Calculated properties

At the PBEsol+U level, ZrPbO3 (space group Amm2, #38) shows a hole conductivity effective mass (directional harmonic mean) of 0.589 m_0.
At the PBEsol level, ZrBa2STe2Se (space group Immm, #71) shows a formation enthalpy of -1.7 eV atom⁻¹.